First-principles data

crystal	space group	method	result
CuBe3AlO5	R3m, #160	hybrid DFT (HSE06)	HSE06 bulk modulus 209 GPa; HSE06 shear modulus G 120 GPa; Young's modulus calculated with HSE06 303 GPa
tetragonal NaBH4	P42/nmc, #137	hybrid DFT (HSE06)	calculated E_gap 7.6 eV
pyrite-type NiAs2	Pa-3, #205	DFT (LDA)	shear modulus G 70 GPa; Young's modulus 180 GPa
Cs2TeO4	Pnma	the study of doping limits (r²SCAN+rVV10, against HSE06's band edges)	p-type doping limit relative to the valence band maximum 2.46 eV; upper limit of the Fermi level under n-type doping, measured down from the CBM 0.20 eV
VO2F	Cc, #9	r²SCAN+rVV10	shear modulus G 38 GPa; Young's modulus 87 GPa
Mg3Sc6Zr2Te14Se2	R3m	DFT (r2SCAN)	net magnetic moment μ 0.0 μB/atom
Hf2TaAlC2	P63/mmc	DFT (r2SCAN)	bulk modulus 181 GPa
LiMnPd14S16	Cm	hybrid DFT (HSE06)	calculated E_gap 0.9 eV
Nb4PtZn2	Cmmm, #65	DFT (r2SCAN)	shear modulus G 96 GPa; Young's modulus 247 GPa
In7Ga5O18	Cm, #8	DFT (r2SCAN)	bulk modulus 148 GPa
Ti2RuIr2Si2	I-42d, #122	DFT (r2SCAN)	heat of formation -1.0 eV/atom
Sr32Mg16AlP31	Cm, #8	LAK	heat of formation -1.1 eV/atom
AcGe3	P63/mmc, #194	DFT (r2SCAN)	bulk modulus 66 GPa
La2ThScNi4	Pm, #6	DFT (r2SCAN)	bulk modulus 77 GPa
CsCa2La2BiFe2TiO12	P-1, #2	DFT (r2SCAN)	heat of formation -2.7 eV/atom
CaPt12Zn3	Im-3m, #229	DFT (r2SCAN)	theoretical density 17.51 g cm⁻³; energy relative to the most stable decomposition products 54 meV/atom; E_coh 5.09 eV/atom; N(EF) 0.72 per eV per atom